First-principles data

Compound, Case, Functional, Remark, Molecular ΔE_ads (negative for binding) [eV]
OH-terminated amorphous Al2O3 (7.2 OH nm⁻²), "bis(dimethylamino)dimethylsilane adsorbed, 1.11 nm² cell", optB88-vdW//r2SCAN+rVV10, not checked against measurements; one patch of a glass that a learned potential made; the slab has a lower form, -1.57
bare Co(0001), "tricarbonyl(trimethylenemethane)ruthenium adsorbed on a full inhibitor layer of aniline (bound by aniline → C6H6N* + ½ H2; 2.0 per nm²), 1.47 nm² cell", optB88-vdW//r2SCAN+rVV10, "not checked against measurements; it binds more strongly between the inhibitors; the inhibitors move aside, over an unknown barrier", -0.53
bare tungsten(110), "MoCl5 adsorbed on a full inhibitor layer of (dimethylamino)trimethylsilane (bound by SiMe3(NMe2) → SiC5H14N* + ½ H2; 2.0 per nm²), less one molecule per cell,, 1.48 nm² cell", optB88-vdW//r2SCAN+rVV10, not checked against measurements, -6.77
bare Ru(0001), "tricarbonyl(trimethylenemethane)ruthenium adsorbed on a full inhibitor layer of iodoethane (bound by EtI → C2H4* + I* + ½ H2; 2.5 per nm²), less one molecule per cell,, 1.57 nm² cell", rev-vdW-DF2//r2SCAN+rVV10, "not checked against measurements; the inhibitors move aside, over an unknown barrier", -2.89